Within WC, Cs3KF4 (Pm-3m) (remark: doubtful: it includes the strain energy of another functional's geometry) is found to have a CsF–KF mixing energy (Fm-3m endmembers as reference) of 30.98 meV/atom.